[GGA-PBEsol] Ca4O5Zn (I4), (100)-oriented surface, 11.0 Å film: surface formation energy = 0.95 J m-2
[r²SCAN] ordered Nb2W2.5Mo0.5 (P4/mmm), (110)-oriented surface, 9.0 Å film: surface formation energy = 2.98 J m-2
[PBEsol+D3(BJ)] AgGe3Sr (I4mm), (100)-oriented surface, 4.5 Å film (remark: doubtful: it includes the strain energy of another functional's geometry): surface formation energy = 1.02 J m-2
[MS-B86bl] BiPtS (P213), (001)-oriented surface, 9.4 Å film (remark: doubtful: it includes the strain energy of another functional's geometry): surface formation energy = 0.36 J m-2
[MACE-MPA-0 (machine-learned potential)] BiCuO3 (P21/c), (001)-oriented surface, 12.6 Å film: surface formation energy = 0.29 J m-2
[LDA] Ni3Sn-type Pt3U, (0001)-oriented surface, 9.9 Å film: surface formation energy = 1.62 J m-2
[PET-OMat-S (machine-learned potential)] hcp Ru (P63/mmc), (10-11) surface, 6.1 Å film: surface formation energy = 2.93 J m-2
[EAM (force field)] PdPt4Ti5 (P4/mmm), (110)-oriented surface, 3.9 Å film: surface formation energy = 1.77 J m-2
[Stillinger-Weber (force field)] ordered HgSe0.5Te0.5 (P-4m2), (100)-oriented surface, 11.2 Å film: surface formation energy = 0.46 J m-2
[GGA-PBEsol] F8Ga2Ti (C2/m), (010)-oriented surface, 10.3 Å film: surface formation energy = 0.36 J m-2
[PET-OMAD-S (machine-learned potential)] CdSeTeZn (Cc), (010)-oriented surface, 12.9 Å film: surface formation energy = 0.31 J m-2
[r²SCAN] YTaO4 (Pmn21), (100) surface, 8.9 Å film: surface formation energy = 1.13 J m-2
[r²SCAN] Cu2MoPt3 (P4/mmm), (101)-oriented surface, 5.3 Å film: surface formation energy = 1.98 J m-2
[HSE] Ir3MoTi4 (I4/mmm), (100)-oriented surface, 4.4 Å film (remark: doubtful: it includes the strain energy of another functional's geometry): surface formation energy = 2.45 J m-2
[r²SCAN+rVV10] WAl (Fd-3m), (001) surface, 10.9 Å film (remark: doubtful: it includes the strain energy of another functional's geometry): surface formation energy = 3.02 J m-2
[r²SCAN] Ga4LaNiRh2 (R-3m), (10-10)-oriented surface, 6.0 Å film: surface formation energy = 1.55 J m-2